(11-20) Ga2AlP2As surface (space group #156), 9.8-Å-thick slab by PBEsol → IP 5.31 eV
(010) SnSi2N4 surface (space group #11), 7.6-Å-thick slab by PBEsol → IP 5.66 eV
MoSSe, phosphorus substitutional on sulfur in a sheet, 8.33% P-doped by PBE (remark: doubtful) → IP 5.55 eV
(110) chalcopyrite AgGaTe2 surface, 8.9-Å-thick slab by PBE → IP 5.12 eV